DFT results

DFT (LDA) predicts that the (100) face of tetragonal Cu8Se (I4/mmm) (3.9 Å slab) (remark: doubtful) has an electronic DOS in a window of about ±0.2 eV centered on the Fermi energy of 0.257 states/eV per atom.
DFT-r2SCAN predicts that the (110) face of cubic Ra2YMoO6 (Fm-3m) (11.9 Å slab) has an electronic DOS in a window of about ±0.2 eV centered on the Fermi energy of 0.555 states/eV per atom.
DFT-HSE06 gives trigonal Ba2Ag6In (P-3m1) an electronic DOS in a window of about ±0.2 eV centered on the Fermi energy of 0.365 states/eV per atom.
DFT-PBEsol gives the (100) face of monoclinic Sc3SiSe (P21/m) (14.9 Å slab) an electronic DOS in a window of about ±0.2 eV centered on the Fermi energy of 1.143 states/eV per atom.
HSEsol predicts that the (100) surface of Ti2NiAl (I4/mmm) (8.2 Å film) has an electronic DOS in a window of about ±0.2 eV centered on the Fermi energy of 0.587 states/eV per atom.
MS-B86bl predicts that monoclinic CaMg2Cu2 (C2/m) has an electronic DOS in a window of about ±0.2 eV centered on the Fermi energy of 0.429 states/eV per atom.
DFT-PBEsol gives the (100) face of orthorhombic W5Ag3 (Immm) (5.0 Å slab) (remark: doubtful: the cell's symmetry or starting geometry may have kept it from a lower structure) an electronic DOS in a window of about ±0.2 eV centered on the Fermi energy of 1.053 states/eV per atom.
r2SCAN+rVV10 gives the (10-10) face of trigonal WCo4Al (P-3m1) (4.0 Å slab) an electronic DOS in a window of about ±0.2 eV centered on the Fermi energy of 0.853 states/eV per atom, a spin polarization ratio near the Fermi energy of -30.57 % and a maximum site-projected spin moment of 2.024 Bohr magnetons.
r2SCAN+SOC gives the (100) face of tetragonal Y2Sb (P4/nmm) (11.0 Å slab) an electronic DOS in a window of about ±0.2 eV centered on the Fermi energy of 1.049 states/eV per atom.
DFT-PBEsol predicts that tetragonal DyAu2Al2 (P4/nmm) has an electronic DOS in a window of about ±0.2 eV centered on the Fermi energy of 1.658 states/eV per atom, a spin polarization ratio near the Fermi energy of -74.18 % and a maximum site-projected spin moment of 4.660 Bohr magnetons.
DFT (LDA) gives the (010) face of orthorhombic Ca3Ga2Ge2 (Immm) (8.9 Å slab) an electronic DOS in a window of about ±0.2 eV centered on the Fermi energy of 0.530 states/eV per atom.
DFT (LDA) gives the (001) surface of Ni5Al (Pmmn) (9.9 Å film) an electronic DOS in a window of about ±0.2 eV centered on the Fermi energy of 1.391 states/eV per atom, a spin polarization ratio near the Fermi energy of -45.22 % and a maximum site-projected spin moment of 0.482 Bohr magnetons.
r2SCAN+SOC predicts that the (110) face of tetragonal Pt2AuZn3 (P4/mmm) (6.0 Å slab) has an electronic DOS in a window of about ±0.2 eV centered on the Fermi energy of 0.365 states/eV per atom.
DFT-PBEsol predicts that the (001) face of orthorhombic YAuSi (Pnma) (7.7 Å slab) has an electronic DOS in a window of about ±0.2 eV centered on the Fermi energy of 0.612 states/eV per atom.
optB88-vdW gives the (110) surface of TaRu3Si2 (P4/mmm) (8.2 Å film) an electronic DOS in a window of about ±0.2 eV centered on the Fermi energy of 0.567 states/eV per atom.
HSE03 gives the (10-10) face of hexagonal dinickel silicide (P-62m) (16.6 Å slab) an electronic DOS in a window of about ±0.2 eV centered on the Fermi energy of 0.320 states/eV per atom.